Computed values

r2SCAN run on Zr4CaN6 (Cmcm) finished: number of electrons in occupied 4d states per Zr atom = 2.1, Zr 4d-band center vs. VBM (occupied states) = -2.76 eV, number of electrons in occupied 2p states per N atom = 4.2, N 2p-band center vs. VBM (occupied states) = -2.13 eV
r2SCAN run on MoCs2IO4F5 (Cmc21) finished: number of electrons in occupied 2p states per O atom = 4.8, O 2p-band center vs. VBM (occupied states) = -1.76 eV, number of electrons in occupied 2p states per F atom = 5.6, F 2p-band center vs. VBM (occupied states) = -2.48 eV